Calculated properties

With r²SCAN, we obtain for cubic Al₁₆CuPd₆Sc₆ (space group Fm3̄m) a G of 70 GPa and a modulus of elasticity of 175 GPa.
With HSE06, as a correction to r2SCAN+rVV10, we obtain for the (0001) surface of Pb2Hf2Ge11O30 (space group P-31m) (remark: about 1.6 eV less on a face of like energy) a HSE06 ionization potential of 10.83 eV and a HSE06 electron affinity of the most stable surface of 8.16 eV.
With HSE06, we obtain for orthorhombic VZnO₃F (space group Pca2₁) a calculated smallest direct gap of 3.68 eV.
Calculations on orthorhombic Al₄Ru₄TiSc (space group Cmmm) with r²SCAN yield a volumetric mass density of 6.97 g/cm^3, an energy above the convex hull of competing phases of 14 meV atom⁻¹, an atomization energy per atom of 5.59 eV per atom and a total DOS at the Fermi energy of 0.37 per eV per atom.
With r²SCAN, we obtain for the (10-10) surface of NiZn3 (space group P63/mmc) (no spin) a surface energy γ of 1.08 J m⁻².
Calculations on cubic W (space group Pm3̄n) with r²SCAN yield a net magnetization of 0.00 Bohr magnetons per atom.
Calculations on monoclinic Mg₃₈GeO₄₀ (space group Pm) with HSE06 yield a volume per atom of 9.4 Å³ per atom.
Calculations on the (061) monoclinic AlGa₄BeIr₆ surface (space group P2₁) with r²SCAN yield a surface energy γ of 1.97 J m⁻².
Calculations on Mn3H13P7O17 (space group P1) with r2SCAN+U+rVV10 yield a B_0 of 11 GPa.
Calculations on rhombohedral Au₂WTa₂C₂ (space group R3m) with r²SCAN yield a net magnetization of 0.00 Bohr magnetons per atom.
Calculations on the (123) tetragonal HgAg₂SiO₄ surface (space group I4̄) with r²SCAN yield a surface energy γ of 0.56 J m⁻².
Calculations on monoclinic Zn₃GdN₁₆H₃₂SeCl₇ (space group Pm) with r2SCAN+rVV10 (remark: the magnetic order is undecided) yield a net magnetization of 0.12 Bohr magnetons per atom.